Calculated properties

r²SCAN run on hexagonal lanthanum hydroxide finished: elastic shear modulus = 20.0 GPa, elastic modulus = 54.3 GPa, lateral contraction ratio ν = 0.36, ρ = 4.42 g/cm^3, bulk modulus −V(∂P/∂V) = 61.5 GPa, universal elastic anisotropy index = 1.4 [experiment: density = 4453 kg/m³ (hexagonal)]
r2SCAN+rVV10 run on orthorhombic EuK2I4 (Pbam, orthorhombic) finished: energy above the ground-state hull = 3 meV per atom, cohesive energy of the solid = 3.20 eV/atom, ρ = 4.03 g/cm^3, SOC-corrected formation energy = -1.746 eV/atom
r²SCAN run on rhombohedral SnInIrBa (R3m, rhombohedral), 193Ir Mössbauer parameters finished: isomeric shift of iridium referred to Ir metal = -0.06 mm/s
r²SCAN run on monoclinic La2N2S (C2/c, monoclinic) finished: S 3p orbital occupancy per atom = 4.7, centre of gravity of the occupied S 3p states with respect to the top of the valence band = -3.51 eV
r2SCAN+U run on cubic Au3Co4YO12 (Im-3, cubic) finished: elastic shear modulus = 137 GPa, elastic modulus = 345 GPa, lateral contraction ratio ν = 0.26, ρ = 9.39 g/cm^3, bulk modulus −V(∂P/∂V) = 238 GPa, universal elastic anisotropy index = 0.01
r²SCAN run on monoclinic MnCr4 (C2/m, monoclinic) finished: average Bader volume of Cr = 13.4 Å^3, average Bader volume of Mn = 13.7 Å^3
r2SCAN+rVV10 run on orthorhombic SiTe (silicon monotelluride) (Cmc2_1, orthorhombic) finished: C11 = 113 GPa, C12 = 21.0 GPa, C13 = 4.8 GPa, C22 = 27.2 GPa, C23 = 6.2 GPa, C33 = 102 GPa
r²SCAN run on rhombohedral RuBi2AgO6 (R3, rhombohedral) finished: calculated dE_g^dir/d ln V = 1.35 eV, normalized volume derivative of the magnetic moment, (V/M)(dM/dV) = 0.20, bulk modulus −V(∂P/∂V) = 66.4 GPa